Calculated properties

Within PET-OMat-S (machine-learned potential), CuAu-ordered GaAlAs2 (P-4m2) is found to have a volume per atom of 23.7 Å^3/atom.

Within MACE-MPA-0 (machine-learned potential), tetragonal AsLaTe (P4/nmm) is found to have an E_form of -1.28 eV/atom.

Within DD-RSH-CAM, orthorhombic silver aluminum oxide (Pna21) (+2.4% shear strain between [001] and [010]) (remark: doubtful: differences from other cells or methods may come from unequal k-meshes, smearings or other settings) is found to have a calculated minimum direct energy gap of 4.272 eV.

Within r2SCAN+D3(BJ), monoclinic H2SSe3Y2 (Pm) is found to have a harmonic mean of the directional hole effective masses of 0.577 m₀, a highest Γ-point phonon frequency of the simulation cell of 2382 cm⁻¹ and a mixing energy relative to YHSe2 and YHS2 in the Pmn21 structure of 11.39 meV per atom.

Within r2SCAN+D3(BJ), cinnabar (mercuric sulfide) (P3221) (+1.6% biaxial strain in the (11-20) plane) is found to have an a-axis lattice constant of 4.219 Å, a lattice parameter c of 9.702 Å, a D_calc of 7.854 g/cc, a mean NN distance of 2.377 Å, a smallest first-neighbour distance of sulfur of 2.376 Å and a distance from sulfur to the furthest atom in its first coordination sphere of 2.378 Å. As measured, unstrained HgS (cinnabar, P3121) has a = 4.14, c = 9.49 Å. As measured, unstrained HgS (α (cinnabar), P3121) has a density of 8.187 g/cm³.

Within HSE12, cubic MgHfZn2 intermetallic (Fm-3m) is found to have an electronic density of states near the Fermi level (within about 0.2 eV) of 0.231 states/eV per atom, a Fermi-surface average of v_F of 7.513 10⁵ m/s, a Voigt–Reuss–Hill shear modulus of 53.75 GPa, an E_VRH of 133.7 GPa, a C11 of 134.7 GPa and a C12 of 63.13 GPa.

monoclinic As2OZr2 (C2/m) was studied in HISS, where its calculated band gap equals 0.00 eV.

Within r2SCAN, KPSSe2 (Immm) (remark: doubtful) is found to have a m_e* of 0.63 m₀.

Within MN12-SX, trigonal gallium bismuth chloride (GaBiCl6) (P312) is found to have a calculated band gap of 4.52 eV.

orthorhombic C3Hf2Mo2N (Pmmm) was studied in r2SCAN, where its electronic density of states near the Fermi level (within about 0.2 eV) equals 0.486 states/eV per atom.

Within r2SCAN, monoclinic Se2SnTe2Zn2 (P2) is found to have a volume per atom of 29.0 Å^3/atom.

Within EV93, Sr2MgP2 (Cmc21) is found to have a harmonic mean of the directional hole effective masses of 0.663 m₀.